a-InGaO (In:Ga = 1:1), O atom (bonded to 3 Ga; 2.66 Å from the defect) at an O vacancy (charge +2; the missing O was bonded to 1 In and 2 Ga; nearest metals In at 2.4 Å, Ga at 2.9 Å, In at 3.3 Å, Ga at 3.4 Å and Ga at 3.5 Å) | LAK on r2SCAN geometries (remark: such values missed their lab check; a learned potential made the glass; includes a lasting rearrangement of the glass) | quadrupole coupling C_Q of ¹⁷O: 4.52 MHz
trigonal YOF, Cr<sub>i</sub> | DD-RSH-CAM (remark: a lower state may be missing; less sure for a partly filled d or f shell; a charge may not be stable; the carriers may be the host's own; the host's gap may be too wide; this method missed its lab check) | transition level above valence band (0/-1): 7.31 eV | transition level below conduction band (0/-1): 1.21 eV
gaseous PtMe2(PMe3), name: dimethyl(trimethylphosphine)platinum | binary-encounter-Bethe (BEB) theory on Hartree-Fock orbitals with an ωB97M-V threshold (remark: not checked against measurements) | peak total electron-impact ionization cross section: 25.2 Å² | electron energy at the peak of the ionization cross section: 72 eV
monoclinic HfO<sub>2</sub> (space group P2<sub>1</sub>/c), N<sub>O</sub>-Li<sub>i</sub>, charge -1, spin 1/2, on the O site with 4 Hf at a mean 2.20 Å, about C1 symmetry, nucleus: Hf with 6 O at 2.07 to 2.30 Å, 1 N at 2.16 Å and 1 Li at 2.68 Å, 3.34 Å from the atom with the most spin | DD-PBE0 on HSE06 geometries (remark: this charge is never the stable one) | net spin on the atom (in its Voronoi cell): 0.115 electrons
PtCl2(CO)2 + Al(C2H5)3 → Pt(C2H5)Cl(CO)2 + Al(C2H5)2Cl (gas-phase ligand exchange) | ωB97M-V//ωB97X-D3(BJ) (remark: not checked against measurements) | activation enthalpy at 298 K (from separated reactants, singlet path): -10.8 kJ/mol
gaseous CoCp(thf)⁻, in loosely held pieces, anion of: (cyclopentadienyl)(tetrahydrofuran)cobalt | ωB97M-V//ωB97X-D3(BJ) (remark: the ion is at best metastable) | ground-state spin multiplicity: 4
SiO2 on the polar faces of 4H-SiC, C atom (bonded to 3 C at 1.55 to 1.56 Å; 0.5 Å from the defect's centre; 1.5 Å into the 4H-SiC from the interface at the C face (000-1) of 4H-SiC) at a Si vacancy (charge +1; spin moment 1 μB; 1.4 Å into the 4H-SiC from the interface at the C face (000-1) of 4H-SiC) in a stack | HSE06 (remark: one small model of the interface; atoms move off their sites) | intrinsic-atomic-orbital (IAO) charge of C (ground state): -0.03 e
monoclinic ZrO<sub>2</sub>, La<sub>Zr</sub>-La<sub>Zr</sub>, charge -1, spin 1/2, about C1 symmetry, nucleus: O with 2 Zr at 2.09 to 2.15 Å and 2 La at 2.39 to 2.40 Å, 2.52 Å from the atom with the most spin | DD-PBE0 on HSE06 geometries (remark: this charge is never the stable one) | isotropic ¹⁷O hyperfine coupling a: -6.67 MHz | axial ¹⁷O hyperfine coupling b (A∥ = a + 2b): -9.46 MHz | net spin on the atom (in its Voronoi cell): 0.052 electrons
bare Ru(0001), C atom (in C6H18N3Ti; bonded to 3 H and N; C-N 1.44 Å) of the adsorbed product of the step Ti(NMe2)4 → Ti(NMe2)3* + NMe2*, coverage 0.99 per nm² | PBEsol ΔSCF on r2SCAN+rVV10 geometries (remark: not checked against measurements; the product may have lower forms; the hole is probably overscreened in this small cell) | core-level C 1s binding-energy shift (relative to C bonded to 3 H and N in gaseous Ti(NMe2)4, a mean over 8 such atoms, after adding the adsorbate-free surface's work function): -0.17 eV
a shorted capacitor of tetragonal (P4mm) PbTiO3 (001) between RuO2-ended SrRuO3(001) electrodes, 17 cation planes thick, ending in PbO, cubic perovskite SrRuO3 strained to fit the film, abrupt single-domain model, with La in place of all the outermost cations at its top interface, polarized away from the top interface | r2SCAN+rVV10 (remark: not checked against measurements; sensitive to spin; carriers spilled into the film in r2SCAN+rVV10, so barriers and fields reflect a pinned band edge, not the interface) | out-of-plane electric field in the film (negative if it opposes the polarization): -2.6 MV/cm
(2×1)-reconstructed Si(100) surface with each dimer atom capped by a single H, etch step F2(g) → F (on a further Si and a further Si) + F (on the site's neighbour Si), with the surface's Si-Si parted (the first reaction of F2 near the Si-Si back bond of (*Si)2(*SiH)SiH; biaxially strained by -2%), lateral cell size: 1.14 nm² | r2SCAN+rVV10 (remark: this method missed its lab check on barriers; another bond may react more easily; no saddle was found) | activation barrier (from the start of the path): 0.00 eV
α-Al2O3 (space group R-3c), C on O's site next to Y on Al's site, charge +1, spin 1/2, about C1 symmetry, nucleus: Y with 6 O at 2.06 to 3.06 Å and 1 C at 2.49 Å, part of the defect, 2.49 Å from the atom with the most spin | PBEsol on HSE06 geometries (remark: a lower, rearranged state exists) | net spin on the atom (in its Voronoi cell): 0.045 electrons
ordered In<sub>0.25</sub>Al<sub>0.75</sub>P (space group P-43m), Bi<sub>In</sub>, ordered structure, atoms exchanged with the bulk elements | rev-vdW-DF2 with HSE06 band edges (remark: not checked against measurements) | formation energy with Fermi level in mid gap: 2.04 eV | most stable charge with Fermi level in mid gap: 0.00 e
decomposition of surface-bound HCOOH to surface-bound HCOO and H on Mo(110) with 2.9 coadsorbed (CH<sub>3</sub>)<sub>3</sub>CN per nm², periodic surface cell of 1.75 square nanometres | harmonic transition-state theory on RPBE//rev-vdW-DF2 | log10 of the backward rate constant in s⁻¹ (300 °C, per site at unit coverages): -1.4
reconstructed a-Si<sub>3</sub>N<sub>4</sub> surface with NH<sub>2</sub> and NH groups, further modified with 0.9 HCl per nm², recoil ejection of SiCl from the surface, whole SiCl group kicked along the outward surface normal, 3 Si–N bonds to the surface, group's Si atom 2.31 Å below the topmost atom, 1.16 nm² cell, 0 K | r²SCAN (remark: a learned potential made the glass; on a coarse k-mesh that may miss the band edges) | calculated band gap of the slab (before the kick): 4.18 eV
Ir(CH<sub>2</sub>CHCH<sub>2</sub>)(CO)<sub>3</sub>(a) → Ir(CH<sub>2</sub>CHCH)(CO)<sub>3</sub>(a) + H(a) on the Ir(211) surface with a preadsorbed oxygen density of 7.7 atoms/nm², periodic surface cell of 1.82 square nanometres | harmonic transition-state theory on rev-vdW-DF2 (remark: this method missed its lab check on clean surfaces' barriers; an adsorbed state may be short-lived; it may split as it lands; a lower path, on which other bonds change too, may exist; the path may rise further; only an estimate, as no saddle converged; may be too fast, as any rise to the separated fragments isn't counted) | log10 of the forward rate constant in s⁻¹ (200 °C): 4.1 | log10 of the forward rate constant in s⁻¹ (300 °C): 5.5 | log10 of the forward rate constant in s⁻¹ (400 °C): 6.6